Computed values

RbAuPuSe3 in Cmcm, No. 63; r2SCAN+rVV10 shifted to the HSE06 gap; n (E ∥ a, λ = 589 nm): 2.34; refractive index n along [010] at λ = 589 nm: 2.66; refractive index along the c axis at 589 nm: 1.36
NaInSnF6 in P42nm, No. 102; r2SCAN shifted to the HSE06 gap; index of refraction at 589 nm for light polarized perpendicular to the c-axis: 1.63; refractive index along the c axis at 589 nm: 1.65
Na2LaYS4 in P2/m, No. 10; r2SCAN shifted to the HSE06 gap; refractive index at 589 nm normal to the bc plane: 2.22; refractive index n along [010] at λ = 589 nm: 2.36; refractive index along the c axis at 589 nm: 2.37
Ca5Nb4O15 in P-3m1, No. 164; r2SCAN shifted to the HSE06 gap; index of refraction at 589 nm for light polarized perpendicular to the c-axis: 2.20; refractive index along the c axis at 589 nm: 2.11
Pd3(AsO4)2 in P-1, No. 2; r2SCAN shifted to the HSE06 gap; refractive index at 589 nm for light polarized at 40° to b: 2.03; refractive index at 589 nm at 20° to the c axis: 2.19; real part of the refractive index at 589 nm with the electric field 47° off the a axis: 2.41
BiZn2O2(PO4) in Pnma, No. 62; r2SCAN shifted to the HSE06 gap+SOC; n (E ∥ a, λ = 589 nm): 1.91; refractive index n along [010] at λ = 589 nm: 2.00; refractive index along the c axis at 589 nm: 1.98
SrGeO3 in P21/c; r2SCAN shifted to the HSE06 gap; refractive index n along [010] at λ = 589 nm: 1.74; real part of the refractive index at 589 nm with the electric field 17° off the a axis: 1.77; refractive index at 589 nm at 15° to the c axis: 1.79
Rb3UI2Br6 in C2/m, No. 12; r2SCAN+U shifted to the HSE06 gap; real part of the refractive index at 589 nm with the electric field 24° off the a axis: 0.54; refractive index n along [010] at λ = 589 nm: 1.44; refractive index at 589 nm at 25° to the c axis: 1.49
Li2MnSiO4(CO3) in P21/m, No. 11; r2SCAN+U shifted to the HSE06 gap; real part of the refractive index at 589 nm with the electric field 16° off the a axis: 1.85; refractive index n along [010] at λ = 589 nm: 1.86; refractive index at 589 nm at 12° to the c axis: 2.03
BaOsO5 in Imm2; r2SCAN shifted to the HSE06 gap; n (E ∥ a, λ = 589 nm): 2.34; refractive index n along [010] at λ = 589 nm: 2.29; refractive index along the c axis at 589 nm: 1.97
FrVBr3 in P63/mmc, No. 194; r2SCAN+U+rVV10 shifted to the HSE06 gap; index of refraction at 589 nm for light polarized perpendicular to the c-axis: 1.87; refractive index along the c axis at 589 nm: 1.92
K2VBr4 in Cmmm, No. 65; r2SCAN+U+rVV10 shifted to the HSE06 gap; n (E ∥ a, λ = 589 nm): 1.66; refractive index n along [010] at λ = 589 nm: 1.67; refractive index along the c axis at 589 nm: 1.69
C2H6BiN9OS in P-1, No. 2; r2SCAN+rVV10 shifted to the HSE06 gap; refractive index at 589 nm for light polarized at 27° to b: 1.86; real part of the refractive index at 589 nm with the electric field 37° off the a axis: 2.00; refractive index at 589 nm at 33° to the c axis: 2.49
LiUCl6 in C2, No. 5; r2SCAN+rVV10 shifted to the HSE06 gap; real part of the refractive index at 589 nm with the electric field 6° off the a axis: 1.86; refractive index n along [010] at λ = 589 nm: 1.88; refractive index at 589 nm approximately along c*: 1.89
K2TiP2 in Ibam; r2SCAN+rVV10 shifted to the HSE06 gap; n (E ∥ a, λ = 589 nm): 2.80; refractive index n along [010] at λ = 589 nm: 2.73; refractive index along the c axis at 589 nm: 1.69
FeRu2(CO)6Cl6·8H2O in P-1, No. 2; r2SCAN+U+rVV10 shifted to the HSE06 gap; refractive index at 589 nm at 34° to the c axis: 1.78; refractive index at 589 nm for light polarized at 21° to b: 1.81; real part of the refractive index at 589 nm with the electric field 49° off the a axis: 1.85